Calculated properties

formula  symmetry  system  theory  remark  result
tetragonal SrTiO3  I4/mcm  Co on Ti's site, charge -1, spin 2, about C1 symmetry, nucleus: Ti with 6 O at 1.87 to 2.04 Å, 3.88 Å from the atom with the most spin  HSE06  hardly checked against measurements for such a metal; the ground state is unsure; some of the distortion may be the host's own  ⁴⁷Ti principal hyperfine coupling constant (smallest in magnitude) -1.28 MHz; ⁴⁷Ti principal hyperfine coupling constant (intermediate in magnitude) -1.31 MHz; ⁴⁷Ti hyperfine matrix eigenvalue with the largest absolute value -2.17 MHz; core-polarization contribution to the ⁴⁷Ti isotropic hyperfine coupling 0.17 MHz
amorphous LaAlO3  -  reaction Al-O + CH3OH → Al-OCH3 + H-O of one molecule with one Al-O bond, at one 1.72 Å bond picked for a low transition state, with the attacked Al bonded to 4 O, and the leaving O to 1 Al and 2 La at angles of 103° and 143° to the bond  r²SCAN on r²SCAN+rVV10 geometries  the same calculation in r2SCAN+rVV10 missed its lab check on reaction energies; a learned potential made the glass; other bonds change too; the search is unsure in glasses with a metal; the attacked bond doesn't fully break  energy change on reaction, starting from the free gas and the gas-free glass (negative when favoured) 0.98 eV
the gas-phase reaction Mo(CO)5(NCMe) → Mo(CO)5 + MeCN  -  NCMe: acetonitrile  a collision-limit estimate on CCSD(T)//PBE0-D3(BJ)  not checked against measurements  log10 k_∞ (s⁻¹), upper bound, 200 °C 3.7; log10 k_∞ (s⁻¹), upper bound, 300 °C 6.2; log10 k_∞ (s⁻¹), upper bound, 400 °C 7.9
calcium difluoride  Fm-3m  La-vacancy pair (La_Ca–V_F), minimum-energy configuration at every charge state  HSE06  the supercell may bias an open shell's anisotropy; not checked against measurements  formation energy change ΔE_form at the VBM for defect charge -1 and a -1.5% hydrostatic change in cell volume 151 meV; formation energy change ΔE_form at the VBM for defect charge -1 and a +1.5% hydrostatic change in cell volume -149 meV; change in defect formation energy at -2% biaxial strain in the (001) plane, most favorable orientation, charge state -1, Fermi level at the VBM 208 meV; change in defect formation energy at +2% biaxial strain in the (001) plane, most favorable orientation, charge state -1, Fermi level at the VBM -426 meV; formation energy at -1% strain under [110] uniaxial stress relative to the unstrained crystal, charge state -1, energetically most favourable orientation, Fermi level at the valence band maximum 28 meV; formation energy at +1% strain under [110] uniaxial stress relative to the unstrained crystal, charge state -1, energetically most favourable orientation, Fermi level at the valence band maximum -54 meV
wurtzite AlN  P63mc  Hf on Al's site next to Sc on Al's site, charge 0, spin 1/2, about C1 symmetry, nucleus: Al with 4 N at 1.84 to 1.91 Å, 3.14 Å from the atom with the most spin  HSE06  -  aluminum-27 nuclear quadrupole coupling eQV_zz/h 3.19 MHz; η_EFG 0.45; spin-up minus spin-down electron count in the atom's Voronoi cell 0.005 electrons; l = 0 projected spin population in the atom's PAW sphere 0.002 electrons; p-projected spin magnetization within the atom's PAW sphere 0.002 electrons; d-projected spin magnetization within the atom's PAW sphere 0.001 electrons
β-gallium sesquioxide  -  Hf-vacancy pair (Hf_Ga–V_Ga), on Ga bonded to 4 O at 1.84 Å on average and Ga bonded to 4 O at 1.84 Å on average, magnetization 1 μB per cell at charge -1 and 0 μB per cell at charge -2, not the lowest-energy form at charge -1  HISS + one-dimensional multiphonon theory with HSE06 coupling  it has rearranged away from the named sites; one charge is never the lowest (negative U); the host also self-traps holes; from an extrapolated curve; near or past the s-wave limit, so it only shows fast capture; such values missed their lab check badly, and real capture can be far faster  hole capture cross section by direct multiphonon emission at 300 K for the defect in charge state -2 1.6e-14 cm²
W  Im-3m  ordered alloy with Ga on 1 of 16 W sites, neutral W15Ga cell of symmetry Pm-3m, in tension along [100], other stresses relaxed  r2SCAN  -  lateral strain in the [010] direction at 1% elongation -0.3 %; lateral strain in the [010] direction at 2.5% elongation -0.7 %; lateral strain in the [010] direction at 5% elongation -1.4 %; lateral strain in the [010] direction at 7.5% elongation -2.2 %; lateral strain in the [010] direction at 10% elongation -3.0 %; lateral strain in the [010] direction at 12.5% elongation -3.9 %
otherwise H-covered Si(110)  -  reaction SiHCl3(g) → SiHCl2* + Cl* (dissociative adsorption) at two top atoms that face each other across a trough (bare Si and bare Si), 1.25 nm² cell  transition-state theory on rev-vdW-DF2//r²SCAN+rVV10  r2SCAN+rVV10 missed its lab check on barriers  log k (base 10, s⁻¹) referenced to the adsorbed state, T = 800 °C 11.3
substitutional P on Sc sites at the Al3Sc(111)/TiN(111) interface (N-terminated TiN)  -  one solute atom per 0.87 nm², with TiN strained -3.4% and -3.4% to fit a 1:4 surface-cell match at 0° rotation  r2SCAN  not checked against measurements; an idealized interface, with no sites tried inside the TiN; the conductor would break within itself first  surface segregation energy of a substitutional solute from bulk Al3Sc onto the Al3Sc fracture surface (< 0 when bound) -1.14 eV
O vacancy next to 2 N incorporated in place of 2 O near the interface of an amorphous SiO2 film on amorphous InGaZnO4 in model 2  -  a-InGaZnO4 side of interface 1, d = 2.3 Å  HSE06  one site in one model; the glass itself may hold the carrier; involves a charge at which two N have bonded as N2 or its anion; the defect moves or rebonds away from this site; an unsure charge correction; its depth differs with its charge; this method missed its lab check  (+6/+5) charge transition level above the a-InGaZnO4 VBM 2.31 eV
fluorine substituting for oxygen in amorphous InGaZnO4  -  oxygen position formerly bound to two gallium atoms at 1.86 and 1.90 Å, zinc at 2.06 Å and indium at 2.29 Å  r2SCAN  a learned potential made the glass; not checked against measurements; one site in one model  Fermi level, counted upwards from the conduction band minimum, at which the ion takes two electrons and parts into a neutral O vacancy and a distant ion (charge +1) 0.70 eV
the reactant complex of the gas-phase ligand exchange RhCl(CO)2 + Ga(CH3)3 → Rh(CH3)(CO)2 + Ga(CH3)2Cl  -  singlet  PBE0-D3(BJ)//ωB97X-D3(BJ)  not checked against measurements  H_rel (298 K, separated reactants as zero) -116.5 kJ mol⁻¹
bare Ru(0001)  -  band of the wag of CH2 bonded to O and Ru (one mode per cell) at the reacting site after the step OMe* → H2C=O* + H* (earlier: OMe is adsorbed alone), 1.0 nm² cell  rev-vdW-DF2  such values missed their lab check in r2SCAN+rVV10; the product may have lower forms  band position (harmonic approximation) 1096 cm-1
bare Ir(111)  -  band of the symmetric Si-C stretch of CH3 bonded to Si (one mode per cell) at the reacting site before the step Cl* + SiMe3* → SiMe3Cl (earlier: SiMe3Cl dissociates at its bond to Cl), 1.0 nm² cell  PBEsol  such values missed their lab check in r2SCAN+rVV10  band position (harmonic approximation) 608 cm-1
Si0.5Ge0.5(100)-(2×1), with one Cl on each dimer atom  -  etch step (*Ge)GeCl3 + *Si-Cl → *Ge-*Si + GeCl4(g), where the two that stay were already bonded before the step (GeCl4 leaving, with a neighbour's Cl; once the site has reacted with 2 HCl), at the Ge that starts bonded to Cl at 2.15, Cl at 2.15, Cl at 2.16 and Ge at 2.49 Å, whose 2.49 Å bond breaks, 1.22 nm² cell  r²SCAN+rVV10  includes the strain of a crowded layer; one random arrangement of the alloy; so low a frequency is only rough  lower bound for the imaginary wavenumber at the transition state 159 cm-1
α-cristobalite SiO2(101) with 4.9 single silanols per nm²  -  reaction O-SiH3* + tBuOH → O-SiH2(OtBu)* + H2 (co-reactant's ligand exchange; following O-H* + SiH3(NiPr2) → O-SiH3* + HNiPr2; the grafted Si is bonded to one O of the surface), 1.63 nm² cell  HSE06-D3(BJ)//r²SCAN+rVV10 with a CCSD(T) cluster correction  not checked against measurements  adsorption energy prior to reaction (negative values indicate binding) -0.95 eV; E(separated products) − E(separated reactants) -1.36 eV; ΔE (separated reactants → adsorbed products, before desorption) -1.41 eV; energy of desorption of the volatile reaction product 0.05 eV
isolated Co adatom on a pseudomorphic Ir monolayer on Rh(111)  -  -  transition-state theory on RPBE with PBEsol's prefactor  not checked against measurements; the added element's arrangement is assumed  rate constant k_hop(25 °C) per path, easiest direction 1.8e+09 s⁻¹; rate constant k_hop(100 °C) per path, easiest direction 8.3e+09 s⁻¹; rate constant k_hop(250 °C) per path, easiest direction 4.7e+10 s⁻¹; rate constant k_hop(400 °C) per path, easiest direction 1.2e+11 s⁻¹
CH3CH2I* dissociation to CH3CHI* + H* on F/Mo(110) with 10.7 F atoms/nm²  -  surface cell area 1.12 nm²  harmonic transition-state theory on RPBE//rev-vdW-DF2  the layer rearranges into a higher form than its reference, and a lower one may exist; an adsorbed state may be short-lived; the layer has a lower arrangement that the search missed  log10 of the reverse reaction rate per site in s⁻¹ at unit coverages and 300 °C 3.5
reaction of RhF6 with PH3 to form Rh(PH2)F5 and HF in the gas phase  -  -  PBE0-D3(BJ)//ωB97X-D3(BJ)  the same calculation in ωB97M-V missed its lab check on transition metals' reaction enthalpies; a species has a lower, rearranged form; a species is a high-lying quartet, not what would really form  ΔH_r(T = 298 K) -181.7 kJ mol⁻¹
amorphous ternary oxide containing gallium and zinc in a mole ratio of 1 to 5  -  Zn atom (bonded to 4 O at 1.93 to 2.02 Å), no defects, quench #6  HSE06 on r²SCAN geometries  such values missed their lab check; a learned potential made the glass  ⁶⁷Zn quadrupolar coupling constant C_Q 30.0 MHz
c-CeO2(100) (fluorite, Fm-3m, free-standing slab, 6 cation layers)  -  with 3 adsorbed HF per face in a 29 Å² surface unit cell  HSE06 on r²SCAN+rVV10 geometries  this method missed its lab check; some molecules are loosely bound and turn easily; sensitive to the arrangement of H; the k-mesh can miss a band edge  ionization energy from the bulk VBM averaged over both surfaces 8.44 eV
1L-NbOCl2 in the NbOI2-type phase  -  biaxial strain ε = -2%, relaxation started from a polar configuration  LDA  not checked against measurements; it has no polar well  lattice constant along the M–O chain axis 3.745 angstrom; repeat distance along the halogen-bridged axis 6.459 angstrom; out-of-plane distance Δz between the two surface atomic planes 3.87 angstrom; dimerization amplitude Δd, long minus short M–M distance across the halogen bridges 0.711 angstrom; 2D stress along the metal–O chain axis (sign convention: tension > 0) -3.82 N/m; 2D stress along the halogen-bridged axis (tensile positive) -1.35 N/m
the aqueous cleavage of the Si-Si bond of SiH(OH)-SiH2 in the ring SiH(OH)(SiH2)5 (a cluster model of amorphous silicon) by HF2⁻  -  3 further explicit waters, etchant at 1 mol/L, associative path  PBE0-D3(BJ)/SMD//B3LYP-D4  this method missed its lab check  G_rel of the product complex (25 °C, reference: infinitely separated reactants) -64.2 kJ mol⁻¹
SiC  F-43m  O on C's site at the Si core of the 90° Shockley partial, Burgers vector 1/6⟨112⟩, line along ⟨110⟩, glide plane (111), core structure: glide set, with the double-period reconstruction, one defect per 12.3 Å of line  r2SCAN  -  shortest bond length of O at the dislocation core in the +2 charge state 1.79 angstrom; Löwdin charge on O at the dislocation core in charge state +2 -0.71 e; lowest-energy site to core center distance (q = +2) 3.1 angstrom; ΔV/V (Voronoi) of its most favorable site in the clean core (q = +2) -3.5 %
clean Ge(111)-(2×2) adatom reconstruction  -  reaction PCl3(g) → PCl2* + Cl* (dissociative adsorption; PCl2 goes to the Ge adatom and Cl to the Ge rest atom) at an adatom and the nearest rest atom (bare Ge and bare Ge), 1.66 nm² surface cell  transition-state theory on r²SCAN+rVV10  this method missed its lab check on barriers; a barrierless path may exist  log10 r (r in s⁻¹ per free site), from the gas phase at 1 Torr and 300 °C -0.4; log10 r (r in s⁻¹ per free site), from the gas phase at 1 Torr and 400 °C -0.1; log10 r (r in s⁻¹ per free site), from the gas phase at 1 Torr and 500 °C 0.1; log k (base 10, s⁻¹) referenced to the adsorbed state, T = 300 °C 5.7; log k (base 10, s⁻¹) referenced to the adsorbed state, T = 400 °C 6.6; log k (base 10, s⁻¹) referenced to the adsorbed state, T = 500 °C 7.3
amorphous mixed oxide of indium, gallium and zinc in the atomic proportions 1:1:2  -  hydroxyl's O at interstitial H (charge +1)  r²SCAN with half a core hole  such values missed their lab check; a learned potential made the glass; some sites include a lasting rearrangement of the glass  3-site average of the K-edge NEXAFS centroid shift for O bonded to 1 In and 1 Ga, with respect to the same atom in the defect-free cell 1.31 eV; per-atom defect-induced shift of the O K-edge centroid, averaged over the 3 O sites coordinated by 1 In, 1 Ga and 1 Zn 1.47 eV; 9-site average of the K-edge NEXAFS centroid shift for O bonded to 1 In and 2 Zn, with respect to the same atom in the defect-free cell 1.36 eV; O K-edge XAS centroid shift versus the same atom in the defect-free cell, averaged over 3 sites with 3 Zn neighbours 1.45 eV
gallium mononitride  -  Fe-vacancy pair (Fe_Ga–V_Ga), net magnetization 3 μB (q = +1), 2 μB (q = 0)  DD-r²SCAN  the spin is unsure; may be a broken-symmetry spin state  donor level (1+/0) above E_v 1.04 eV; donor level (1+/0) below E_c 2.65 eV
SiH3SiH2SiH2 adsorbed on Si-terminated PtSi(011) (axes b < a < c) carrying 5.1 preadsorbed F per nm²  -  surface cell area 1.58 nm²  rev-vdW-DF2  this method missed its lab check on clean surfaces  reaction energy of formation from gaseous SiH4 and gaseous H2 -0.40 eV; change in adsorption energy relative to the clean surface (positive = weaker binding) 0.66 eV
polar orthorhombic (Pca21) Hf0.5Zr0.5O2 with Y on 9.38% of the cation sites and V on 9.38% of the cation sites  -  stress-free, one quasi-random Hf13Zr13Y3V3O64 cell, uniform polarization reversal with oxygen crossing the cation planes, through Pbcm  r²SCAN+rVV10  this method missed its lab check; the polar phase is strongly distorted; real films switch at far lower fields  theoretical intrinsic coercivity from the steepest slope of the polarization-reversal path, forward 13.5 MV/cm; intrinsic switching field from the maximum slope of the energy path, backward 8.7 MV/cm
aqueous conversion of [Sn(CH2N5)(OH)(H2O)2] (distorted seesaw, singlet, ligand bound by 1 ring N) to [Sn(CH3N5)(OH)2] (trigonal pyramidal, singlet, ligand bound by 1 ring N, protonated at ring N)  -  balanced by liquid water; ligand, in any protonation state: 5-aminotetrazolate  LC-ωPBE-D3(BJ)/SMD//B3LYP-D4 with no outer waters  not checked against measurements  standard-state Gibbs free energy change (25 °C) -19.3 kJ mol⁻¹
amorphous In-Ga-Zn oxide (In:Ga:Zn = 2:1:2)  -  Zn atom (bonded to 5 O; 3.73 Å from the defect) at an O vacancy holding one H (charge +1; as H on metal; the missing O was bonded to 1 Ga and 3 Zn; nearest metals Zn at 2.0 Å, Zn at 2.2 Å, Ga at 2.3 Å, Zn at 2.7 Å and Zn at 3.3 Å)  HSE06 on r²SCAN geometries  such values missed their lab check; a learned potential made the glass  ⁶⁷Zn quadrupolar coupling constant C_Q 7.2 MHz
the reaction Al(CH3CH(CH2)CH3)3F* + ZrF3* → Al(CH3CH(CH2)CH3)2F* + Zr(CH3CH(CH2)CH3)F3* on Al-terminated D023-ZrAl3(110)  -  -  RPBE//rev-vdW-DF2  the barrier may be too low, as DFT didn't follow the whole path  activation energy relative to the separately adsorbed reactants 0.80 eV